First-principles data

Sr8P5F (I-4) | r²SCAN+rVV10 | distance to the next valence band: 0.00 eV
Ag12InAl3 (P4/mmm) | DFT-r2SCAN | electrons per atom (filled shells, Ag 4d): 9.8 | band centre from the Fermi level (filled shells, Ag 4d): -5.25 eV | electrons per atom (filled shells, In 5s): 1.4 | band centre from the Fermi level (filled shells, In 5s): -6.06 eV | electrons per atom (filled shells, In 5p): 2.6 | band centre from the Fermi level (filled shells, In 5p): -3.41 eV
AgAlSnSe4 (I-4) | r²SCAN+rVV10 | bulk over shear modulus: 2.23 | longitudinal sound speed: 3.32 km/s | transverse sound speed: 1.76 km/s | mean sound speed: 1.97 km/s | Debye temperature: 196 K | minimum lattice thermal conductivity: 0.43 W/(m K)
SmMn6Sn6 (P6/mmm) | DFT-r2SCAN | volume: 19.9 Å³ per atom
YMg3Zn4 (P4/mmm) | DFT-r2SCAN | mean Bader charge (Y): 1.43 e | mean Bader charge (Mg): 1.51 e | mean Bader charge (Zn): -1.49 e
Sr2AuGa4Al3 (P-4m2) | DFT-r2SCAN | mean Bader basin volume (Sr): 19.2 Å³ | mean Bader basin volume (Au): 27.3 Å³ | mean Bader basin volume (Ga): 25.7 Å³ | mean Bader basin volume (Al): 14.3 Å³
K2Cu2US4 (C2/m) | r²SCAN shifted to the HSE06 gap | refractive index at long wavelengths: 2.34 | electronic permittivity: 5.45 | refractive index at 589 nm: 2.55 | birefringence at long wavelengths: 0.297 | birefringence at 589 nm: 0.521 | onset of direct absorption at 1 per μm: 2.54 eV
Fr3VOF5 (I4mm) | r²SCAN+U | mean Bader charge (Fr): 0.93 e | mean Bader charge (V): 2.28 e | mean Bader charge (O): -1.02 e | mean Bader charge (F): -0.81 e
Ba2CaCuMn2F14 (C2/c) | r²SCAN+U | electrons per atom (filled shells, F 2p): 5.7 | band centre from the valence band top (filled shells, F 2p): -3.59 eV
Na4FePtO6 (C2) | r²SCAN+U | net moment: 0.33 μB per atom
C11H13NO3S (P-1) | r²SCAN+rVV10 | electrons per atom (filled shells, C 2p): 2.9 | band centre from the valence band top (filled shells, C 2p): -4.87 eV | electrons per atom (filled shells, H 1s): 0.7 | band centre from the valence band top (filled shells, H 1s): -5.15 eV | electrons per atom (filled shells, O 2p): 4.7 | band centre from the valence band top (filled shells, O 2p): -3.75 eV
Na4MoO2N2 (P-1) | r²SCAN shifted to the HSE06 gap | refractive index at 589 nm (at 34° from b): 1.82 | refractive index at 589 nm (at 31° from c): 1.96 | refractive index at 589 nm (at 52° from a): 2.12
La2IrBr (R-3m) | r²SCAN+rVV10 | plasma frequency: 2.39 eV | rms Fermi velocity: 4.44 ×10⁵ m/s | resistivity times mean free path: 40.4 ×10⁻¹⁶ Ω m² | lowest plasma frequency: 1.08 eV | highest plasma frequency: 2.83 eV | resistivity times mean free path along best axis: 29.6 ×10⁻¹⁶ Ω m²
GaSb4Te7 (P-3m1) | r²SCAN+rVV10 | states at the Fermi level: 0.27 per eV per atom
Ni15SnGe4 (P4/mmm), 119Sn Mössbauer spectrum | DFT-r2SCAN | isomer shift against CaSnO3 or SnO2 (Sn): 1.42 mm/s | quadrupole splitting (Sn): -0.18 mm/s | field gradient Vzz (Sn): 2.19 ×10²¹ V/m² | field gradient's asymmetry (Sn): 0.00
SrScPd2 (P4/mmm) | DFT-r2SCAN | states at the Fermi level per eV per atom of its element (Sr 4d): 0.58 | states at the Fermi level per eV per atom of its element (Sc 3d): 0.86 | states at the Fermi level per eV per atom of its element (Pd 4d): 0.12